SevenNet-l3i5 (machine-learned potential) gives Sr2PbNbO6 (P4/mmm) a wavenumber of the lowest-lying optical phonon at the Brillouin zone centre (negative if imaginary) of -155.5 cm^-1.